First-principles data

| Compound | Space group | Method | Cell volume per atom [A^3/atom] |
|---|---|---|---|
| orthorhombic GaIn2Sc2Y2N7 | Imm2 | PBEsol | 12.3 |